Ta(CH3NCH2) adsorbed on (10-11)-oriented ε-TaN terminated by nitrogen atoms | rev-vdW-DF2 | nearest surface N distance from adsorbate Ta: 1.99 Å | minimum Ta(ads)-Ta(surf) bond distance: 2.86 Å | nearest surface Ta distance from adsorbate C: 2.35 Å | Ta–C bond distance in the adsorbate: 2.31 Å | max. C-H bond length (adsorbate): 1.12 Å | Ta–N bond distance in the adsorbate: 1.95 Å